First-principles data

[DFT (r2SCAN)] SrTaNiAs2 in F222: lattice constant a = 5.585 Å, lattice constant b = 5.587 Å, lattice constant c = 13.27 Å, density = 7.654 g/cm³, mean distance to the nearest neighbour = 2.666 Å, mean distance from Ta to its 8 nearest neighbours = 2.649 Å
[hybrid DFT (HSE06)] In2Pt4YCa in P-6m2, hexagonal, (11-20) slab, t_film = 11.3 Å: computed band gap = 0.00 eV
[DFT-PBEsol] Nb5MnGe2 in P-4m2, tetragonal: density of states within about 0.4 eV of the Fermi level = 0.808 states/eV per atom, shear modulus (Hill average) = 94.99 GPa, Young's modulus (Hill average) = 245.7 GPa, highest zone-centre vibration of the computed cell = 282.8 cm⁻¹, energy of mixing from Mn3Ge and Nb3Ge in the Pm-3n structure = -16.35 meV/atom, Poisson's ratio (Hill average) = 0.293
[PET-OMat-S (machine-learned potential)] Co4Zr3Hf3Sc4 in P-1, triclinic: energy of formation = -0.24 eV/atom
[MACE-MPA-0 (machine-learned potential)] V3TiS8 in Immm, orthorhombic: volume = 17.8 Å³/atom
[rVV10] HfSnTe4 in P3m1: density of states within about 0.4 eV of the Fermi level = 0.377 states/eV per atom
[hybrid DFT (HSE06)] ZnIr4Nb3 in P4/mmm, tetragonal, (110) slab, t_film = 8.1 Å: density of states within about 0.2 eV of the Fermi level = 0.677 states/eV per atom
[DFT (r2SCAN)] Al2Pt4LaMg in R-3m, rhombohedral, (11-20) slab, t_film = 6.4 Å: computed band gap = 0.00 eV
[DFT-PBEsol] Nb2SrKO6 in Cmmm, orthorhombic, N atom occupying an O lattice site (site 1 of 2), 1 out of 18: substitution energy = 3.14 eV
[r2SCAN+D3(BJ)-ATM] Bi2Sb2Se3Te3 in C2/m, monoclinic, neutral interstitial F, 30-atom supercell, referenced to the pure elements (remark: doubtful): defect formation energy = -2.06 eV
[DFT-PBEsol] AlGa3P3Sb in R3m, rhombohedral, (11-20) slab, t_film = 7.9 Å: computed smallest direct gap = 1.216 eV
[AM05] SnCd2O4 in C2/m, monoclinic, neutral Cd antisite on the Sn site, 28-atom supercell, referenced to the pure elements (remark: doubtful: it includes the strain energy of another functional's geometry): defect formation energy = 4.88 eV
[hybrid DFT (HSE06)] CoPd2 in C2/m, (100) surface, 14.5 Å film: computed band gap = 0.00 eV
[DFT-PBEsol] Zr3Rh2PdAlIn2 in Amm2: volume = 18.1 Å³/atom
[hybrid DFT (HSE06)] AlAgMg2S4 in I-42m, tetragonal: computed widest gap near the Fermi level = 3.524 eV, computed gap between filled and empty levels = 3.524 eV
[DFT-PBEsol] YGa3As4 in Pmm2: volume = 25.2 Å³/atom
[PET-OMAD-S (machine-learned potential)] LaPt2Zn2 in I4/mmm, (100) surface, 4.0 Å film: surface energy = 1.12 J/m2
[WC] Cu5AgNi in R3m, rhombohedral: net moment = 0.03 μB/atom
[DFT (LDA)] SnPbTe2 in Amm2, orthorhombic, 2D form, 3L: mean electron mass = 0.10 m_e
[SevenNet-l3i5 (machine-learned potential)] Cs4HF3 in Pm-3m, cubic, Cl atom occupying a F lattice site, 1 out of 12: substitution energy = 1.55 eV
[rVV10] WNbTa2S8 in P3m1, trigonal, Sc atom occupying a Ta lattice site (site 2 of 2), 1 out of 6: substitution energy = -0.44 eV
[SevenNet-l3i5 (machine-learned potential)] Co5RuTa2 in Cmmm, orthorhombic: shear modulus (Hill average) = 61.85 GPa, Young's modulus (Hill average) = 170.5 GPa, Poisson's ratio (Hill average) = 0.379, longitudinal speed of sound in a polycrystal = 5.036 km/s, transverse speed of sound in a polycrystal = 2.227 km/s, elastic Debye temperature = 321.5 K
[MACE-MPA-0 (machine-learned potential)] Nb8AsP7 in Amm2, orthorhombic, neutral native Nb interstitial, 32-atom supercell, referenced to the pure elements (remark: doubtful): defect formation energy = 5.14 eV
[optPBE-vdW] delafossite CuLaO2, Pd atom occupying a Cu lattice site, 1 out of 8: substitution energy = 1.50 eV
[hybrid DFT (HSE06)] Zn2AgF5 in Cmcm: computed band gap = 3.51 eV
[PET-MAD-S 1.6 (machine-learned potential)] Cd5ZnHg6Se4Te8 in Fmm2, orthorhombic: bulk modulus = 42 GPa
[r2SCAN+D3(BJ)] Al3In2P2As3 in Cm, monoclinic: computed widest gap near the Fermi level = 1.710 eV, computed gap between filled and empty levels = 1.710 eV
[DFT (r2SCAN)] wurtzite-stannite Cu2MgSiSe4, B atom occupying a Si lattice site, 1 out of 4: substitution energy = 1.30 eV
[DFT-PBEsol] CuTa2O6 in Imm2, (100) surface, 11.3 Å film: electron affinity = 6.39 eV
[r2SCAN+SOC] Al4MgSr in P6/mmm, hexagonal, (10-10) slab, t_film = 12.0 Å: computed band gap = 0.00 eV
[DFT-PBEsol] YAu8Al2 in C2/m, (110) surface, 4.0 Å film: computed band gap = 0.00 eV
[MACE-MPA-0 (machine-learned potential)] LaRuSbO6 in P312: lowest optical phonon at the zone centre (negative if imaginary) = 102.7 cm⁻¹